Formula, Symmetry, Case, Theory, Result
NbBa2ScO6, P4/mmm, -1.6% (001) biaxial strain, r²SCAN, E_strain 8.810 meV atom⁻¹; average in-plane stress (σxx + σyy)/2 (tensile > 0) -6.120 GPa
Pd2CoMn, Pmmm, -, PBEsol, ρ_calc 10.26 g/cm3; mean distance to the closest neighbouring atom 2.628 Å; lattice constant a 2.699 Å; lattice parameter b 3.636 Å; unit cell dimension c 5.392 Å; average distance from the Pd site to its 12 nearest neighbors 2.656 Å
CuGaW2O8, P2, -, r²SCAN+D3(BJ), volume 10.6 Å^3/atom
Co3PtGe2Si2, Pm, -, r²SCAN, minimum first-shell distance around Co 2.231 Å; first-shell Co bond distance (max.) 2.922 Å